First-principles data

Q: What does DD-PBE0 on HSE06 geometries give for the La_Hf-La_Hf associate in ferroelectric orthorhombic hafnium oxide (charge -1, spin 1/2, about C1 symmetry, nucleus: La with 8 O at 2.21 to 3.02 Å, part of the defect, 4.72 Å from the atom with the most spin) (remark: this charge is never the stable one; the defect's images may have set the spin's place; the electron may be partly the host's own)?
A: The Voronoi atomic spin population ρ is 0.009 electrons.